## orthorhombic Al1 Pd5 Sc2 in Pbam, orthorhombic
r2SCAN results
3d orbital population per Sc atom (occupied states): 1.7
Sc 3d-band center vs. EF (occupied states): -3.50 eV
4d orbital population per Pd atom (occupied states): 9.3
Pd 4d-band center vs. EF (occupied states): -3.92 eV
3p orbital population per Al atom (occupied states): 2.4
Al 3p-band center vs. EF (occupied states): -3.69 eV